First-principles data

Compound & Functional & Remark & Result \\
\hline
Ga substituting for Te in free-standing monolayer 2H-MoTe$_2$ & rev-vdW-DF2 & a lower bound, as the guest's own compounds aren't counted; not checked against measurements & zero-charge defect formation energy, molybdenum-rich growth conditions, solid Ga as reference phase 1.68 eV; zero-charge defect formation energy, tellurium-rich growth conditions, solid Ga as reference phase 1.95 eV \\
an adatom of H on free-standing monolayer h-BN & HSE06 & not checked against measurements & formation enthalpy of the neutral defect with respect to H$_2$(g) 2.26 eV \\
Sn_Ga in free-standing monolayer GaS & rev-vdW-DF2 & not checked against measurements & formation energy when neutral (from α-Sn and solid Ga) 1.82 eV \\
Au on Pt's site beside a vacancy of Se in free-standing monolayer 1T-PtSe2 & r2SCAN+rVV10 & depends on the cell's size; not checked against measurements & formation energy when neutral (from fcc Au, fcc Pt and solid Se) 3.14 eV \\
Re on Hf's site in free-standing monolayer 1T-HfSe2 & HSE06 & a hybrid suits the metal reservoir poorly; a lower bound, as the guest's own compounds aren't counted; not checked against measurements & Hf-rich formation energy for charge state q = 0, with rhenium supplied from its hcp metal 4.38 eV; Se-rich formation energy for charge state q = 0, with rhenium supplied from its hcp metal -0.27 eV \\
single Li atom adsorbed on a suspended 2H-WSe$_2$ monolayer & r2SCAN+rVV10 & depends on the cell's size; a carrier spreads over the cell; not checked against measurements & neutral defect formation energy referenced to bcc Li 0.32 eV \\
V substituting for S in a free-standing 2H-WS$_2$ monolayer & r2SCAN+rVV10 & not checked against measurements & neutral defect formation energy referenced to bcc V and α-S 4.17 eV \\
extra Ni atom at an interstitial site inside free-standing monolayer GaSe & r2SCAN+rVV10 & not checked against measurements & formation enthalpy of the neutral defect with respect to fcc Ni 0.91 eV \\
an adatom of Ni on free-standing monolayer 1T-SnSe2 & rev-vdW-DF2 & not checked against measurements & formation enthalpy of the neutral defect with respect to fcc Ni 0.08 eV \\
As on S's site in free-standing monolayer 1T-PtS2 & HSE06 & a hybrid suits the metal reservoir poorly; not checked against measurements & E$_f$^0 referenced to solid arsenic and α-sulfur 1.28 eV \\
C_S defect in a free-standing 1T-ZrS$_2$ monolayer & rev-vdW-DF2 & the same atoms are lower as another defect; not checked against measurements & formation energy when neutral (from graphite and α-S) 4.82 eV \\
interstitial Fe inside the layer in free-standing monolayer 1T-SnS2 & rev-vdW-DF2 & the same atoms are lower as another defect; not checked against measurements & neutral defect formation energy referenced to bcc Fe 1.29 eV \\